Simulation summary

When a random alloy of Ga1.5Al0.5Se3 (Cc) is calculated with r2SCAN, the mixing enthalpy is 1.3 meV/atom, the regular solution parameter Ω is 0.017 eV per shared site, the density is 4.68 g/cm^3 and the volume expansion relative to Vegard's rule is -0.2 %. When a randomly mixed alloy of Al1.75Co0.25O3 (R-3c, No. 167) is calculated with r2SCAN, the mixing enthalpy is 10.7 meV/atom, the regular solution parameter Ω is 0.244 eV per shared site, the density is 4.30 g/cm^3 and the volume expansion relative to Vegard's rule is 0.2 %. When a randomly mixed alloy of CoGa0.733Zr0.267 (Pm-3m, No. 221) is calculated with r2SCAN, the mixing enthalpy is -9.2 meV/atom, the regular solution parameter Ω is -0.094 eV per shared site, the net magnetic spin moment μ_spin is 0.00 μB per atom, the density is 8.61 g/cm^3 and the volume expansion relative to Vegard's rule is 1.0 %. We ran r2SCAN on a randomly mixed alloy of CuGa0.733Rh0.267O2 (R-3m, No. 166) and found that its mixing enthalpy is -7.9 meV/atom, its regular solution parameter Ω is -0.161 eV per shared site, its density is 6.51 g/cm^3 and its volume expansion relative to Vegard's rule is 0.0 %. We ran r2SCAN+U on a randomly mixed alloy of CaV0.75Ti0.25O3 (Pnma, No. 62) and found that its mixing enthalpy is 1.3 meV/atom, its regular solution parameter Ω is 0.034 eV per shared site, its net magnetic spin moment μ_spin is 0.00 μB per atom, its density is 4.22 g/cm^3 and its volume expansion relative to Vegard's rule is 0.1 %. We ran r2SCAN on a random alloy of SrW0.75Cr0.25O4 (I41/a) and found that its mixing enthalpy is 4.1 meV/atom, its regular solution parameter Ω is 0.131 eV per shared site, its density is 5.77 g/cm^3 and its volume expansion relative to Vegard's rule is 0.3 %. We ran r2SCAN on a randomly mixed alloy of Hf0.875Sn0.125O2 (P21/c, No. 14) and found that its mixing enthalpy is 18.5 meV/atom, its regular solution parameter Ω is 0.508 eV per shared site, its density is 9.71 g/cm^3 and its volume expansion relative to Vegard's rule is -0.2 %. When a randomly mixed alloy of WTe1.5Se0.5 (P63/mmc, No. 194) is calculated with r2SCAN+rVV10, the mixing enthalpy is 13.3 meV/atom, the regular solution parameter Ω is 0.106 eV per shared site, the density is 9.34 g/cm^3 and the volume expansion relative to Vegard's rule is 0.9 %. When a random alloy of ZrIr0.5Mn0.5Ge (Pnma) is calculated with r2SCAN, the mixing enthalpy is 9.3 meV/atom, the regular solution parameter Ω is 0.112 eV per shared site, the net magnetic spin moment μ_spin is 0.00 μB per atom, the density is 9.43 g/cm^3 and the volume expansion relative to Vegard's rule is -0.3 %. When a randomly mixed alloy of MoWB (I4/mcm, No. 140) is calculated with r2SCAN (remark: The cell didn't keep the structure that is given, since the atoms of one kind of site moved 0.17 Å together, so its values are those of a distorted form), the mixing enthalpy is -8.5 meV/atom, the regular solution parameter Ω is -0.051 eV per shared site, the density is 13.17 g/cm^3 and the volume expansion relative to Vegard's rule is 0.1 %. We ran r2SCAN on a randomly mixed alloy of Mo1.476Nb0.524C (P-31m, No. 162) and found that its mixing enthalpy is -24.8 meV/atom, its regular solution parameter Ω is -0.192 eV per shared site, its density is 8.74 g/cm^3 and its volume expansion relative to Vegard's rule is -0.3 %. When a randomly mixed alloy of Ti0.75V0.25Al3 (I4/mmm, No. 139) is calculated with r2SCAN, the mixing enthalpy is 4.0 meV/atom, the regular solution parameter Ω is 0.086 eV per shared site, the density is 3.51 g/cm^3 and the volume expansion relative to Vegard's rule is 0.0 %. We ran r2SCAN on a randomly mixed alloy of Ti0.75Hf0.25Si2 (Cmcm, No. 63) and found that its mixing enthalpy is 14.1 meV/atom, its regular solution parameter Ω is 0.226 eV per shared site, its density is 5.14 g/cm^3 and its volume expansion relative to Vegard's rule is 0.5 %. We ran r2SCAN on a randomly mixed alloy of Zn0.75Cu0.25O (P63mc, No. 186) and found that its mixing enthalpy is 34.3 meV/atom, its regular solution parameter Ω is 0.366 eV per shared site, its net magnetic spin moment μ_spin is 0.12 μB per atom, its density is 5.74 g/cm^3 and its volume expansion relative to Vegard's rule is 0.4 %. We ran r2SCAN on a random alloy of Ta0.5Nb0.5Si2 (P6222) and found that its mixing enthalpy is -1.0 meV/atom, its regular solution parameter Ω is -0.012 eV per shared site, its density is 7.38 g/cm^3 and its volume expansion relative to Vegard's rule is 0.0 %. We ran r2SCAN on a randomly mixed alloy of Zr0.5Sc0.5Ge2 (Cmcm, No. 63) and found that its mixing enthalpy is -10.6 meV/atom, its regular solution parameter Ω is -0.127 eV per shared site, its density is 6.46 g/cm^3 and its volume expansion relative to Vegard's rule is -0.2 %. We ran r2SCAN on a randomly mixed alloy of Mo0.238Nb0.762Si2 (P6222, No. 180) and found that its mixing enthalpy is 7.1 meV/atom, its regular solution parameter Ω is 0.118 eV per shared site, its net magnetic spin moment μ_spin is 0.00 μB per atom, its density is 5.82 g/cm^3 and its volume expansion relative to Vegard's rule is 0.0 %. When a randomly mixed alloy of La0.75Y0.25NbO4 (C2/c, No. 15) is calculated with r2SCAN, the mixing enthalpy is 7.4 meV/atom, the regular solution parameter Ω is 0.237 eV per shared site, the density is 5.78 g/cm^3 and the volume expansion relative to Vegard's rule is 0.1 %. When a randomly mixed alloy of La0.25Gd1.75O3 (Ia-3, No. 206) is calculated with r2SCAN, the mixing enthalpy is 5.5 meV/atom, the regular solution parameter Ω is 0.126 eV per shared site, the net magnetic spin moment μ_spin is 0.00 μB per atom, the density is 7.40 g/cm^3 and the volume expansion relative to Vegard's rule is -0.1 %. We ran r2SCAN+rVV10 on a randomly mixed alloy of Mo0.75W0.25Se2 (P63/mmc, No. 194) and found that its mixing enthalpy is -1.0 meV/atom, its regular solution parameter Ω is -0.016 eV per shared site, its density is 7.39 g/cm^3 and its volume expansion relative to Vegard's rule is 0.0 %. We ran r2SCAN on a randomly mixed alloy of Zr0.625Nb0.375O2 (P21/c, No. 14) and found that its mixing enthalpy is 21.9 meV/atom, its regular solution parameter Ω is 0.281 eV per shared site, its density is 5.95 g/cm^3 and its volume expansion relative to Vegard's rule is 0.6 %. We ran r2SCAN+rVV10 on a random alloy of GaSb0.622As0.378 (F-43m) and found that its mixing enthalpy is 23.5 meV/atom, its regular solution parameter Ω is 0.200 eV per shared site, its density is 5.53 g/cm^3 and its volume expansion relative to Vegard's rule is 0.1 %. We ran r2SCAN on a randomly mixed alloy of Ba1.5Ca0.5CuO3 (Immm, No. 71) and found that its mixing enthalpy is 41.8 meV/atom, its regular solution parameter Ω is 0.669 eV per shared site, its net magnetic spin moment μ_spin is 0.00 μB per atom, its density is 5.86 g/cm^3 and its volume expansion relative to Vegard's rule is 0.9 %. We ran r2SCAN on a random alloy of CdSiAs1.786P0.214 (I-42d) and found that its mixing enthalpy is 2.0 meV/atom, its regular solution parameter Ω is 0.041 eV per shared site, its density is 4.93 g/cm^3 and its volume expansion relative to Vegard's rule is 0.0 %. We ran r2SCAN on a randomly mixed alloy of Cu2VAsO7 (C2/c, No. 15) and found that its mixing enthalpy is -1.3 meV/atom, its regular solution parameter Ω is -0.028 eV per shared site, its net magnetic spin moment μ_spin is 0.00 μB per atom, its density is 4.24 g/cm^3 and its volume expansion relative to Vegard's rule is 0.4 %. We ran r2SCAN on a randomly mixed alloy of Ga0.75Mo0.25N (P63mc, No. 186) and found that its mixing enthalpy is 164.8 meV/atom, its regular solution parameter Ω is 1.758 eV per shared site, its net magnetic spin moment μ_spin is 0.03 μB per atom, its density is 6.31 g/cm^3 and its volume expansion relative to Vegard's rule is 3.2 %. We ran r2SCAN on a randomly mixed alloy of V0.75Mo0.25 (Im-3m, No. 229) and found that its mixing enthalpy is -69.5 meV/atom, its regular solution parameter Ω is -0.371 eV per shared site, its density is 7.48 g/cm^3 and its volume expansion relative to Vegard's rule is -0.2 %. We ran r2SCAN+rVV10 on a randomly mixed alloy of B0.75Ga0.25N (P63/mmc, No. 194) (remark: The cell didn't keep the structure that is given, since its atoms moved up to 1.3 Å from their sites, so its values are those of a distorted form) and found that its mixing enthalpy is 191.5 meV/atom, its regular solution parameter Ω is 2.042 eV per shared site, its density is 3.28 g/cm^3 and its volume expansion relative to Vegard's rule is 4.5 %. We ran r2SCAN on a randomly mixed alloy of Mn0.5Zn0.5Ni (Pm-3m, No. 221) and found that its mixing enthalpy is 7.9 meV/atom, its regular solution parameter Ω is 0.063 eV per shared site, its net magnetic spin moment μ_spin is 1.25 μB per atom, its density is 8.25 g/cm^3 and its volume expansion relative to Vegard's rule is -0.5 %. When a randomly mixed alloy of Fe0.25Rh0.75Ga3 (P42/mnm, No. 136) is calculated with r2SCAN, the mixing enthalpy is -6.4 meV/atom, the regular solution parameter Ω is -0.136 eV per shared site, the net magnetic spin moment μ_spin is 0.06 μB per atom, the density is 7.38 g/cm^3 and the volume expansion relative to Vegard's rule is 0.4 %. When a randomly mixed alloy of RuSi0.733Sc0.267 (Pm-3m, No. 221) is calculated with r2SCAN, the mixing enthalpy is -113.4 meV/atom, the regular solution parameter Ω is -1.159 eV per shared site, the density is 8.38 g/cm^3 and the volume expansion relative to Vegard's rule is -0.7 %. When a randomly mixed alloy of Mo0.5Ta0.5B (Cmcm, No. 63) is calculated with r2SCAN, the mixing enthalpy is 1.9 meV/atom, the regular solution parameter Ω is 0.015 eV per shared site, the density is 11.52 g/cm^3 and the volume expansion relative to Vegard's rule is 0.0 %.